Simulation summary

formula; space group; functional; remark; formation energy referenced to the Pm phases of Hf2Pt5NiSi8 and V2Pt5NiSi8 [meV atom⁻¹]
monoclinic HfVPt5NiSi8; Pm; revTPSS; doubtful: it includes the strain energy of another functional's geometry; -20.70